triclinic C32H30O8S2 (space group P-1, triclinic), external pressure of 0.5 GPa; vdW-DF-cx (remark: doubtful: the result may have an error that comes from the set-up or the analysis); electron effective mass 4.23 electron masses
trigonal H1 K1 Na1 P1 (space group P3m1, trigonal); r2SCAN; electron effective mass 0.31 electron masses
anatase titanium dioxide, shear strain of +1.12% between the [001] and [100] directions; optB88-vdW; electron effective mass 0.59 electron masses; vs experiment: unstrained TiO2 (anatase, I41/amd): electron mass = 1 m_e (approximate)
K3Rb3H4F2 (space group C2); HSE06; electron effective mass 0.62 electron masses
MnZnGa4O8 (space group F-43m); PBEsol; electron effective mass 0.21 electron masses
C10H4Br2N4S4 (space group P21/c); rVV10; electron effective mass 1.64 electron masses
cubic P4 Si3 (space group P-43m, cubic), lattice parameters set to Si3As4 values; PBEsol; electron effective mass 0.44 electron masses
monoclinic Ba2 La1 O6 Ta1 (space group C2/m, monoclinic), under uniaxial strain of -0.5% in the [100] direction; r2SCAN (remark: doubtful); electron effective mass 0.77 electron masses
LiAgC2 (space group P-6m2); r2SCAN; electron effective mass 0.33 electron masses
orthorhombic chlorine (space group Pbca, orthorhombic), external pressure of 6 GPa; r²SCAN-L; electron effective mass 1.07 electron masses
orthorhombic CH3Cl3Sn (space group Pnma, orthorhombic); GLLB-SC; electron effective mass 0.87 electron masses
monoclinic Ge3 O8 Pb1 (space group C2/m, monoclinic), lattice parameters set to SnGe3O8 values; mBJ; electron effective mass 0.28 electron masses
tetragonal Se4 Sr5 Te1 (space group I4/m, tetragonal); PBEsol (remark: doubtful); electron effective mass 0.38 electron masses
rhombohedral Bi2 Cd1 K2 Rb2 (space group R-3m, rhombohedral), under biaxial strain of -1% in the (10-10) plane; r2SCAN; electron effective mass 0.20 electron masses
orthorhombic Bi1 K1 Mg2 Na1 Sb1 (space group Aem2, orthorhombic); r2SCAN; electron effective mass 0.13 electron masses
orthorhombic Cd1 S2 Se3 Zn4 (space group Imm2, orthorhombic), under biaxial strain of -2% in the (100) plane; PBEsol; electron effective mass 0.12 electron masses